DFT (r2SCAN) predicts that a neutral vacancy in face-centered cubic Ag (Ag-rich) has an E_f (unrelaxed) of 0.91 eV and a change in total magnetic moment of 0.0 μB.

DFT (r2SCAN) gives a neutral N vacancy in Ti2InN (P63/mmc) (N-rich) an E_f (unrelaxed) of 4.88 eV and a change in total magnetic moment of 0.0 μB.